First-principles data

compound & space group & case & experiment & functional & remark & result \\
\hline
Ba$_2$SiS$_4$ & P2$_1$/m, monoclinic & neutral interstitial lithium ($\mathrm{Li_{i}}$), 28-atom cell, chemical potentials of the pure elements & - & DFT (PBEsol) & - & formation energy 0.60 eV \\
niobium nickel silicide (Nb$_2$Ni$_3$Si) & P6$_3$/mmc, hexagonal & neutral niobium-on-nickel antisite ($\mathrm{Nb_{Ni}}$), periodic cell with 36 atoms & - & DFT (PBEsol) & - & electronic density of states near the Fermi level (within about 0.4 eV) 1.112 states/eV per atom \\
iron vanadium oxide (FeVO$_4$) & Imma, orthorhombic & substitutional chlorine on the oxygen site ($\mathrm{Cl_{O}}$) (next to 1 V), 1-in-16 replacement & undoped FeVO4 (phase I, P-1): band gap = 2.1 eV & HISS & - & computed largest eigenvalue gap in the neighborhood of the Fermi level 3.623 eV; computed E$_{gap}$ (HOMO-LUMO) 3.623 eV; net spin magnetisation per cell 1 μ_B; largest local spin magnetic moment μ$_{spin}$ 4.226 μ_B \\
La-Ni-Cu compound LaNiCu$_2$ & P$\bar{1}$, triclinic & - & - & DFT (PBEsol) & - & V/N 16.5 Å³ per atom \\
hafnium boride (HfB$_{12}$) & Fm$\bar{3}$m, cubic & (001) face, thickness t = 11.0 Å & - & TM & - & E$_{vac}$ − E$_F$ 5.25 eV \\
calcium ruthenium oxide (CaRuO$_4$) & I4$_1$, tetragonal & neutral interstitial copper ($\mathrm{Cu_{i}}$), periodic cell with 24 atoms & - & r2SCAN meta-GGA & - & displacement d$_{max}$ of the most displaced host atom 0.677 Å \\
Zr3TaTe8 & R-3m & neutral Zr vacancy, 24-atom cell & - & rVV10 & - & electronic density of states near the Fermi level (within about 0.4 eV) 0.559 states/eV per atom \\
manganese boride (MnB$_4$) & Pnnm, orthorhombic & - & - & HSE06 hybrid DFT & - & electronic density of states near the Fermi level (within about 0.4 eV) 0.063 states/eV per atom; spin polarization around the Fermi energy -15.59 %; largest local spin magnetic moment μ$_{spin}$ 0.791 μ_B \\
Y-Zn-Ga compound Y$_3$ZnGa$_2$ & P4/mmm, tetragonal & - & - & DFT (PBEsol) & - & lowest ω$_{opt}$(Γ) (< 0 if imaginary) 84.74 cm-1 \\
Ba2SrZn2Ga2 & R-3m & (11-20) surface, 4.5 Å film & - & optB88-vdW & - & computed VBM–CBM gap 0.00 eV \\
Nb-Co compound Nb$_8$Co & I4/mmm, tetragonal & (100) face, thickness t = 19.2 Å & - & HSE06 hybrid DFT & - & computed VBM–CBM gap 0.00 eV \\
Ge-I & - & magnesium at a substitutional site ($\mathrm{Mg_{Ge}}$), 1-in-54 replacement & - & r2SCAN meta-GGA & - & lattice parameter a 5.690 Å; average of the 4 shortest interatomic distances from the doping site 2.537 Å; per-atom volume change ΔV/V$_0$ 0.826 % \\
Fe-Al compound FeAl$_2$ & Fd$\bar{3}$m, cubic & - & - & AM05+SOC & - & electronic density of states near the Fermi level (within about 0.4 eV) 0.667 states/eV per atom \\
CeY3S6 & P21/m & (010) surface, 3.9 Å film & - & HSE06 hybrid DFT & - & computed VBM–CBM gap 2.98 eV \\
calcium zinc germanide (CaZn$_4$Ge$_3$) & P4/mmm, tetragonal & substitutional gallium on the germanium site ($\mathrm{Ga_{Ge}}$) (5-fold site), 1-in-12 replacement & - & PBEsol+D3(BJ) & - & electronic density of states near the Fermi level (within about 0.4 eV) 0.207 states/eV per atom \\
Pd$_6$Sb$_2$P & P31m, trigonal & neutral palladium monovacancy ($\mathrm{V_{Pd}}$) (12-fold site), 27-atom cell, chemical potentials of the pure elements & - & OFR2 & doubtful: it includes the strain energy of another functional's geometry & formation energy 0.72 eV \\